According to hybrid DFT (HSE06), tetragonal CaIr2SiGe in I4mm has a bulk modulus B of 142 GPa.
According to rev-vdW-DF2, orthorhombic Rh3Ag in Cmmm (on the lattice of Pd3Ag) has an electronic DOS in a window of about ±0.2 eV centered on the Fermi energy of 1.897 states/eV per atom and a mean Fermi speed of 2.826 10⁵ m/s.
At the hybrid DFT (HSE06) level, rhombohedral CaRuCu2 in R3m (remark: without LO-TO splitting) shows a top zone-centre optical mode of 242 cm-1.
According to optPBE-vdW, K2ScBO4 in I-4 has a cell volume per atom of 14.4 Å³ per atom.